First-principles data

At the GGA-PBEsol level, Ta₂LiKO₆ (space group C2) shows a lattice constant a of 5.269 Å, a lattice constant b of 9.541 Å, a lattice constant c of 5.483 Å, a density of 6.074 g/cm³, a mean distance to the nearest neighbour of 2.038 Å and a β of the conventional cell of 91.19 °.
According to revPBE, a P substitutional on N (P(N)) (site 2 of 3) in NbTiHfN₃ (space group C2) (1 of 15 replaced) (remark: doubtful: it includes the strain energy of another functional's geometry) has a substitution energy of 3.15 eV.
At the LDA level, a sheet of Mo2SeS3 (space group Cm) (1 layer) (remark: doubtful) shows an electron affinity of 4.00 eV.
At the r²SCAN level, ZnMg₂O₃(001) (space group Immm) (4.5 Å thick film) shows an ionization potential of 4.06 eV.